Simulation summary

r²SCAN run on MgZnO₂ in C2/m, No. 12, +1% uniaxial strain along [010] finished: longest distance from Zn to its first shell of neighbours = 2.145 Å, mean transverse strain = -0.243 %
HSEsol run on ZrSiC₂ in P6₃mc, No. 186, +1.2% biaxial strain in the (0001) plane finished: calculated band gap = 1.6 eV
GGA-PBE run on In2NP in R3m, +1% biaxial strain in the (0001) plane finished: volume = 21 Å³/atom
r²SCAN run on CoCuAl₃ in I4mm, No. 107, +2% biaxial strain in the (001) plane finished: calculated band gap = 0.0 eV